{"compound": "BaHgO₂", "space_group": "P6₃/mmc, #194", "method": "DFT (PBEsol)", "remark": "doubtful: two programs disagree under PBEsol", "n_e − n_o": 0.284}
{"compound": "LaPdGaZn", "space_group": "R3m, #160", "method": "DFT (PBEsol)", "lowest optical-branch frequency at the BZ center (negative for an imaginary mode) [cm^-1]": 71.63, "phonon-limited basal-plane resistivity at room temperature [micro-ohm cm]": 46.13, "phonon-limited resistivity along the c axis at room temperature [micro-ohm cm]": 107.7, "λ": 1.057, "electron MFP at room temperature [nm]": 2.336}
{"compound": "CuNi₄Al₅", "space_group": "P4/mmm, #123", "method": "PET-OMat-S (machine-learned potential)", "elastic constant C44 [GPa]": 111.2, "isotropic Poisson ratio (VRH)": 0.305}
{"compound": "Pt₄S₃Se₅", "space_group": "P3m1, #156", "system": "+3% biaxial strain in the (0001) plane, other dimensions held", "method": "rVV10", "lowest optical-branch frequency at the BZ center (negative for an imaginary mode) [cm^-1]": 20.47}